At the r2SCAN's bands fitted to HSE06's (with spin-orbit coupling) level, NiAs-type magnesium telluride shows an energy gap E_g of the band structure used, at the HSE06+SOC level of 1.24 eV.

According to r2SCAN's bands fitted to HSE06's (with spin-orbit coupling), LiZr2RhIrCuSn2 (space group R3m) has an energy gap E_g of the band structure used, at the HSE06+SOC level of 0.68 eV.

According to r2SCAN's bands fitted to HSE06's (with spin-orbit coupling), PbPtSe3 (space group R-3) has an energy gap E_g of the band structure used, at the HSE06+SOC level of 0.59 eV.

At the r2SCAN's bands fitted to HSE06's (with spin-orbit coupling) level, Pt3SnO8 (space group P2_1/c) (temperature: 900, bands: hse06, carriers: electrons, doping: 19) shows an energy gap E_g of the band structure used, at the HSE06+SOC level of 2.14 eV.

According to r2SCAN's bands fitted to HSE06's (with spin-orbit coupling), NaBiTeSe (space group R3m) (temperature: 300, bands: hse06, carriers: holes, doping: 19) has an energy gap E_g of the band structure used, at the HSE06+SOC level of 0.93 eV.

At the r2SCAN's bands fitted to HSE06's (with spin-orbit coupling) level, La3Cu3Bi4 (space group I-43d) (temperature: 900, bands: hse06, carriers: holes, doping: 19) shows an energy gap E_g of the band structure used, at the HSE06+SOC level of 0.26 eV.

At the r2SCAN's bands fitted to HSE06's (with spin-orbit coupling) level, Zn2SnSiAs4 (space group I-42m) (temperature: 900, bands: hse06, carriers: electrons, doping: 19) shows an energy gap E_g of the band structure used, at the HSE06+SOC level of 0.72 eV.

According to r2SCAN's bands fitted to HSE06's (with spin-orbit coupling), Ag2ZnGeTe4 (space group I-4) (temperature: 600, bands: hse06, carriers: electrons, doping: 19) has an energy gap E_g of the band structure used, at the HSE06+SOC level of 0.72 eV.

At the r2SCAN's bands fitted to HSE06's (with spin-orbit coupling) level, Cu2HgTiTe4 (space group P-42m) (temperature: 600, bands: hse06, carriers: holes, doping: 19) shows an energy gap E_g of the band structure used, at the HSE06+SOC level of 1.41 eV.

According to r2SCAN's bands fitted to HSE06's (with spin-orbit coupling), BiGa2Ge4SbTe12 (space group P1) (temperature: 600, bands: hse06, carriers: holes, doping: 19) has an energy gap E_g of the band structure used, at the HSE06+SOC level of 0.75 eV.

According to r2SCAN's bands fitted to HSE06's (with spin-orbit coupling), KNaAl2Sb8 (space group Pm) has an energy gap E_g of the band structure used, at the HSE06+SOC level of 0.41 eV.

At the r2SCAN's bands fitted to HSE06's (with spin-orbit coupling) level, CsInSb3As (space group P1) (temperature: 600, bands: hse06, carriers: electrons, doping: 19) shows an energy gap E_g of the band structure used, at the HSE06+SOC level of 1.54 eV.

According to r2SCAN's bands fitted to HSE06's (with spin-orbit coupling), LaCo4Sn3Sb9 (space group R3) (temperature: 600, bands: hse06, carriers: electrons, doping: 19) has an energy gap E_g of the band structure used, at the HSE06+SOC level of 0.40 eV.

According to r2SCAN's bands fitted to HSE06's (with spin-orbit coupling), In4S3 (space group C2/m) (temperature: 600, bands: hse06, carriers: holes, doping: 19) has an energy gap E_g of the band structure used, at the HSE06+SOC level of 1.09 eV.

At the r2SCAN's bands fitted to HSE06's (with spin-orbit coupling) level, Sn3O4 (tritin tetroxide) (space group P4_2/mbc) (temperature: 900, bands: hse06, carriers: holes, doping: 19) shows an energy gap E_g of the band structure used, at the HSE06+SOC level of 2.35 eV.

According to r2SCAN's bands fitted to HSE06's (with spin-orbit coupling), Se11S (space group C2) has an energy gap E_g of the band structure used, at the HSE06+SOC level of 1.64 eV.

According to r2SCAN's bands fitted to HSE06's (with spin-orbit coupling), CuAuSiTe3 (space group P2_1) (temperature: 600, bands: hse06, carriers: electrons, doping: 19) has an energy gap E_g of the band structure used, at the HSE06+SOC level of 0.65 eV.

According to r2SCAN's bands fitted to HSE06's (with spin-orbit coupling), CdZnSb2 (space group Pca2_1) (temperature: 600, bands: hse06, carriers: electrons, doping: 19) has an energy gap E_g of the band structure used, at the HSE06+SOC level of 0.38 eV.

According to r2SCAN's bands fitted to HSE06's (with spin-orbit coupling), Cu2WTe4 (space group I-42m) (temperature: 600, bands: hse06, carriers: holes, doping: 19) has an energy gap E_g of the band structure used, at the HSE06+SOC level of 1.05 eV.

At the r2SCAN's bands fitted to HSE06's (with spin-orbit coupling) level, Zn2Sn2As3P (space group C2) shows an energy gap E_g of the band structure used, at the HSE06+SOC level of 0.95 eV.

According to r2SCAN's bands fitted to HSE06's (with spin-orbit coupling), RhAsSe (space group P213) (temperature: 600, bands: hse06, carriers: electrons, doping: 19) has an energy gap E_g of the band structure used, at the HSE06+SOC level of 1.47 eV.

According to r2SCAN's bands fitted to HSE06's (with spin-orbit coupling), Hg3ZnS4 (space group I-42m) (temperature: 600, bands: hse06, carriers: electrons, doping: 19) has an energy gap E_g of the band structure used, at the HSE06+SOC level of 1.00 eV.

At the r2SCAN's bands fitted to HSE06's (with spin-orbit coupling) level, Ag2AuTaTe4 (space group P-42m) (temperature: 600, bands: hse06, carriers: holes, doping: 19) shows an energy gap E_g of the band structure used, at the HSE06+SOC level of 1.53 eV.

At the r2SCAN's bands fitted to HSE06's (with spin-orbit coupling) level, Ag3Au3Ge10P12 (space group C2) shows an energy gap E_g of the band structure used, at the HSE06+SOC level of 0.78 eV.